First-principles data

[r2SCAN meta-GGA] LaMg2Au4Zn in No. 166: reflectance (450 nm) = 68 %, reflectance (550 nm) = 62 %, reflectance (633 nm) = 66 %, reflectance (650 nm) = 67 %
[r2SCAN meta-GGA] TiCrRuGa in No. 216: nearest neighbours (Cr–Ga) = 2.64 Å, nearest neighbours (Ru–Ga) = 2.64 Å, nearest neighbours (Ti–Cr) = 2.64 Å
[r2SCAN meta-GGA] NaCaFeH6 in F-43m: computed least direct gap = 1.00 eV
[r2SCAN meta-GGA] Na2Re3S6 in C2/c: energy of formation = -0.87 eV/atom